Computed values

Crystal, Symmetry, Case, Theory, Result
II-Ni₄Nb₂O₉(1 0 1) surface, -, "terminated by O (out of 5 O) over O, Ni, 4 O (out of 5 O), Nb, Ni, Ni₂Nb, 6 O, Ni₂Nb, Ni, Nb and 5 O", r²SCAN+U, "shift of the outer O atoms toward the vacuum, relative to the slab midplane 0.07 angstrom"
Au₄In(0 0 1) surface, "C2/m, No. 12", terminated by half a plane of In over Au, r²SCAN, "shift of the outer In atoms toward the vacuum, relative to the slab midplane -0.20 angstrom"
C₂₆H₂₀N₄O₁₈Tb₂(1 0 -1) surface, "P-1, No. 2", "terminated by H (out of CH) over 2 H (out of CH₂O), O, half a plane of C₂H₂O₂, CO (out of CH₂O), C (out of CH) and C₂H", r²SCAN+rVV10, "shift of the outer H atoms toward the vacuum, relative to the slab midplane 0.06 angstrom"
NdMn2Si2, I4/mmm, "(001) surface, ending in half a plane of Nd over Si", r²SCAN, "shift of the outer Nd atoms toward the vacuum, relative to the slab midplane -0.22 angstrom"
Sc₂GeO₅(0 0 1) surface, "C2/c, No. 15", "terminated by half a plane of Sc over O, O, 2 O, Sc, GeO, GeO, Sc, 2 O, O, O and 2 Sc", r²SCAN, "shift of the outer Sc atoms toward the vacuum, relative to the slab midplane -0.43 angstrom"
Nb₃CrB₇(1 1 3) surface, "Cmcm, No. 63", terminated by B over NbCrB₄, r²SCAN, "shift of the outer B atoms toward the vacuum, relative to the slab midplane -0.04 angstrom"
Al₄SnO₇(1 1 0) surface, "Pmn2₁, No. 31", terminated by O over Sn, r²SCAN, "shift of the outer O atoms toward the vacuum, relative to the slab midplane -0.16 angstrom"
ZrMn₄Al₈(1 1 0) surface, "I4/mmm, No. 139", terminated by half a plane of Mn over 2 Al, r²SCAN, "shift of the outer Mn atoms toward the vacuum, relative to the slab midplane 0.05 angstrom"